DFT results

- Al5InAs6 in P-3m1, no. 164, substitutional Pb impurity at the Al site (site 2 of 3), dopant: Pb, 20%: DFT (LDA) DOS near E_F (about ±0.4 eV) 0.337 states/eV per atom